Simulation summary

When one F atom replacing one O atom in amorphous In-Ga-Zn oxide (In:Ga:Zn atomic ratio 3:1:1) (in place of an O atom that had three In neighbors at 2.03, 2.06 and 2.09 Å, Fermi level at the bottom of the conduction band, with 1/2 F2 and 1/2 O2 as references) is calculated with DD-PBE0 (remark: a learned potential made the glass; not checked against measurements; one site in one model), the formation energy in charge state +1 is -1.28 eV.

We ran r2SCAN with semicore states on an O atom (bonded to 2 In and 1 Zn at 1.96 to 2.10 Å) in amorphous In-Ga-Zn-O (In:Ga:Zn = 2:1:1) (pristine, quenched model 2) (remark: such values missed their lab check; a learned potential made the glass) and found that its ¹⁷O quadrupolar coupling constant C_Q is 2.85 MHz.

We ran transition-state theory on HSE06-D3(BJ)//r2SCAN+rVV10 on (1-ethyl-1,4-cyclohexadiene)(ethylbenzene)ruthenium adsorbed on a full inhibitor layer of acetic acid (bound by AcOH + NH2* → C2H3O2* + NH3; 4.3 per nm²), less one molecule per cell, on amorphous Si3N4 with 4.3 NH2 and 4.3 NH per nm² (1.16 nm² cell) (remark: not checked against measurements; crowded by its periodic images; one patch of a glass that a learned potential made; the slab has a lower form; with estimated vibrations) and found that its Arrhenius activation energy of molecular desorption at 250 °C is 0.89 eV, its log10 of the molecular desorption rate constant in s⁻¹ at 150 °C is 8.4, its log10 of the molecular desorption rate constant in s⁻¹ at 250 °C is 10.5 and its log10 of the molecular desorption rate constant in s⁻¹ at 350 °C is 11.8.

We ran r2SCAN+rVV10//rev-vdW-DF2 on the reaction IrF* → Ir* + F* on Ir(211) precovered with 5.5 F per nm² (1.09 nm² cell) (remark: the same calculation in rev-vdW-DF2 missed its lab check on clean surfaces' barriers; the barrier may be too high, as the path starts above the reactants' lowest state) and found that its activation barrier relative to the adsorbed reactant is 1.20 eV and its difference in gas-referenced transition-state energy between the covered and clean surfaces (covered − clean) is 1.20 eV.

We ran r2SCAN+rVV10 on ML GeSe (structure type: SnS) (at +2% strain along the armchair axis with the other axis held, in a form with the cell's two metals shifted opposite ways, on the polar form's lattice) (remark: not checked against measurements; the gap closes away from the polar form, so it's sensitive to the k-mesh) and found that its E_tot w.r.t. the polar form is 229.15 meV per 4-atom cell.

We ran r²SCAN on the Σ53 (950)[001] symmetric tilt grain boundary in bcc W (remark: not checked against measurements) and found that its work of separation W_sep to relaxed, clean crystal surfaces is 5.04 J/m² and its ideal brittle fracture energy of the perfect lattice on the GB planes is 7.95 J/m².

When the etch step (*Ge)(*GeH)(*Si)Si(OH) + HF(g) + HF(g) → (*Ge)(*GeH)SiF(OH) + *SiH + HF(g) (HF breaking the Si-Si back bond, with a second HF as the proton's relay) on OH/H-terminated Si0.5Ge0.5(100) (OH on Si and H on Ge in each dimer, alternating sides of the row) (reacting Si initially bonded to O (1.66 Å), Si (2.36 Å), Ge (2.40 Å) and Ge (2.47 Å), breaking the 2.36 Å bond, cell area 1.22 nm²) is calculated with r2SCAN+rVV10 (remark: not checked against measurements; a better way to the gas may need less; one random arrangement of the alloy), the desorption energy of the gas-phase product is 0.50 eV.

We ran PBE0-D3(BJ)/SMD//B3LYP-D4 on the neutral hydrolysis of the Ge–H bond of SiGe in aqueous media (cluster model: Ge(SiH3)2(OH)–H) (in neat water with 3 additional explicit waters, direct route without adduct formation) (remark: this method missed its lab check; ωB97M-V's barriers for Ge and SiGe are far above those from measured etch rates) and found that its Δ‡G at 25 °C (greatest increase from the reactants or any preceding local minimum) is 151.3 kJ/mol and its common logarithm of the transition-state theory (TST) rate per bond per second in pure water at 25 °C is -13.7.

We ran a collision-limit estimate on r2SCAN-D4//PBE0-D3(BJ) with Lindemann falloff on the gas-phase reaction cyclo[CHCHCHCHCHCHCHCH] → cyclo[CCHCHCHCHCHCHCH] + H (remark: not checked against measurements) and found that its upper bound on the rate constant as log10(k/s⁻¹), 300 °C, 100 Pa N2 is -15.7.

We ran HSE06 on r2SCAN+rVV10 geometries on a free-standing (100) slab of tetragonal (P42/nmc) Hf0.5Zr0.5O2 with 8 cation layers (hkl for a 3.6 × 3.6 × 5.2 Å cell, Hf/Zr planes alternating, 3 × (O → NH) per face per 37 Å²) (remark: not checked against measurements; it may have no barrier to the lower form; only metastable) and found that its surface energy (mean of both faces, relative to the crystal and free NH3 and H2O at 0 K) is 2.60 J/m² and its relative energy ΔE with the bulk m-phase (P21/c) and isolated NH3 and H2O at 0 K as reference states is 877.6 meV per cation.

When the transition state for diffusion of H into the ferromagnetic Ni(111) surface (2.1 × 10¹⁴ H atoms/cm², between the preferred subsurface site in the top 2.15 Å and the preferred site 2.15–4.3 Å deep) is calculated with rev-vdW-DF2, the max. host atom displacement is 0.11 Å and the host-lattice distortion energy E_dist is 0.23 eV.

When a Si atom (in C5H15N2Si; bonded to 2 N and C, and to 2 Mo of the surface) of reacted SiMe2(NMe2)2 (split into C5H15N2Si (on Mo) and CH3 (on Mo)) on pristine Mo(110) (surface concentration Γ = 0.89 nm⁻²) is calculated with RPBE ΔSCF on r2SCAN+rVV10 geometries (remark: its lab check passed, but had no case like this; other products may be lower), the Si 2p3/2 binding energy (referenced to the Fermi level, calibrated to one measured line) is 100.32 eV.

We ran r2SCAN-D4//PBE0-D3(BJ) on the gas-phase reaction BH2(OH) → BH(OH) + H (remark: not checked against measurements) and found that its bond dissociation enthalpy at 298 K is 413.8 kJ/mol.

We ran PBE0-D3(BJ)/SMD//B3LYP-D4 on the aqueous oxidation of the Si-H bond of Si(OSiH3)3-H (a cluster model of silicon's native oxide) by HO2⁻ (1 M etchant, +3 explicit H2O, multi-step oxidation) (remark: this method missed its lab check) and found that its ΔG of the reactant complex vs. separated reactants (25 °C) is 29.6 kJ/mol, its Gibbs energy of activation Δ‡G for TS1 measured from the isolated reactants (formation of the Si-O bond, 25 °C) is 40.7 kJ/mol, its ΔG of the adduct intermediate with respect to the separate reactants at 25 °C is 6.6 kJ/mol, its Gibbs free energy of TS2 (H–O formation, Si–H and O–O cleavage, H transfer) relative to the separated reactants at 25 °C is 50.6 kJ/mol and its relative free energy of the product complex (PC) at 25 °C, with the sum of the isolated reactants set to zero is -455.4 kJ/mol.

When the reaction O-H* + MoCl5 → O-MoCl4* + HCl (first ligand exchange) on OH-terminated α-Al2O3(0001) with a bridging-OH coverage of 15.3 per nm² (periodic surface cell, 1.37 nm²) is calculated with RPBE//r2SCAN+rVV10 (remark: not checked against measurements), the ΔE_ads before reaction (negative if bound) is 0.06 eV, the ΔE_rxn from the separated reactants to the separated products is -0.37 eV, the overall reaction energy at the best site found, separated reactants to separated products is -0.39 eV, the reaction energy ΔE, separated reactants → adsorbed products (before desorption) is -0.29 eV and the desorption energy of the gaseous product is -0.08 eV.

When the Ar–Fe pair (neutral atoms, isolated) (lowest electronic state found, relative to the separated-atom limit) is calculated with scalar-relativistic LDA (remark: not checked against measurements), the interaction energy at a separation of 0.5 Å is 900.7 eV, the interaction energy at a separation of 0.6 Å is 515.6 eV, the interaction energy at a separation of 0.7 Å is 283.9 eV, the interaction energy at a separation of 0.8 Å is 161.8 eV, the interaction energy at a separation of 0.9 Å is 99.02 eV and the interaction energy at a separation of 1 Å is 64.41 eV.

When solute Al atoms in Mo2N (dimolybdenum nitride) (I41/amd) (chemical potentials bounded by the elemental phases or spontaneous vacancy formation, competing compounds not considered) is calculated with r²SCAN (remark: this method missed its lab check; the host's order may not be its lowest; the perfect host can distort, which makes this less sure; may not be converged with the cell's size; this route is in doubt), the Q (V_Mo mechanism, equilibrium, Mo-rich, from the most stable site) is 2.79 eV and the equilibrium E_a for Mo-vacancy-assisted diffusion from the ground-state site, N-rich is 2.77 eV.

When a Ga atom (bonded to 4 O; 2.42 Å from the defect) at an O vacancy holding two H (charge +2; as one H on metal and a hydroxyl; the missing O was bonded to 2 In and 1 Zn; nearest metals In at 2.1 Å, In at 2.1 Å, Zn at 2.6 Å, Zn at 3.6 Å and Zn at 3.6 Å) in amorphous InGaZnO4 with a low mass density of 5.53 g cm⁻³ is calculated with r²SCAN (remark: not checked against measurements; a learned potential made the glass; without the cell's charged background, about 0.2 eV higher per unit of positive charge; with the core hole its sign may differ), the initial-state gallium 1s core-electron binding energy minus its mean value in the film without defects is 0.54 eV and the ΔE_B(Ga 1s, initial state) with respect to the same site in the defect-free cell is 0.72 eV.

We ran r²SCAN on wz-Al0.67Sc0.33N with a cation-site Ga concentration of 16.7% (zero stress, one Al24Sc16Ga8N48 SQS supercell, coherent switching path through the planar layered-hexagonal structure) (remark: not checked against measurements) and found that its ΔE_sw (switching barrier) is 131.6 meV per formula unit and its total energy change on polarization reversal with the dopant configuration frozen is 1.9 meV per formula unit.

When SnH(OH2)⁺ formation from gas-phase SnH2(OH2) (e⁻ + SnH2(OH2) → SnH(OH2)⁺ + H + 2e⁻) is calculated with r2SCAN-D4//ωB97X-D3(BJ) (remark: not checked against measurements), the thermodynamic threshold energy at 0 K is 9.04 eV.

We ran scalar-relativistic MP2 on the Sr–Y pair (neutral atoms, isolated) (lowest electronic state found, relative to the separated-atom limit) (remark: not checked against measurements) and found that its interaction energy at a separation of 1.6 Å is 22.85 eV, its interaction energy at a separation of 1.8 Å is 11.56 eV and its interaction energy at a separation of 3 Å is 0.410 eV.

We ran r²SCAN on an O atom (bonded to 2 In and 1 Zn; 3.41 Å from the defect) at an O vacancy holding one H (charge +1; as H on metal; the missing O was bonded to 4 In; nearest metals In at 1.9 Å, In at 2.2 Å, In at 2.5 Å, Zn at 2.9 Å and In at 2.9 Å) in amorphous In-Zn mixed oxide with a molar In-to-Zn ratio of 1:2 (remark: not checked against measurements; a learned potential made the glass; without the cell's charged background, about 0.2 eV higher per unit of positive charge; with the core hole its sign may differ) and found that its initial-state oxygen 1s core-electron binding energy minus its mean value in the film without defects is -0.64 eV and its ΔE_B(O 1s, initial state) with respect to the same site in the defect-free cell is -0.01 eV.

We ran rev-vdW-DF2 on an interstitial H atom in the subsurface layers of the Al/Sc-terminated Al3Sc(111) slab (1.1 H nm⁻², minimum-energy site for 2.15 Å ≤ depth ≤ 4.3 Å) and found that its max. host atom displacement is 0.23 Å and its host-lattice distortion energy E_dist is 0.20 eV.

When the Si-terminated TaSi2(10-12) slab with As substituted at one Si site 0.4 Å below the surface is calculated with rev-vdW-DF2, the Δz of As from the topmost clean-surface atoms (positive outward) is -0.20 Å, the shift of As from its lattice site is 0.18 Å, the nearest-neighbor As–Si distance is 2.59 Å, the nearest-neighbor As–Ta distance is 2.71 Å, the net charge on arsenic (Bader partitioning) is -0.64 e and the max. host atom displacement is 0.07 Å.